First-principles data

Calculations on the 193Ir Mössbauer spectrum of BaIr2Al5 (space group Immm) with r²SCAN yield a QS(Ir) of 1.02 mm/s, a Vzz(Ir) of 6.57 ×10²¹ V/m² and an asymmetry parameter of the electric field gradient at Ir of 0.21.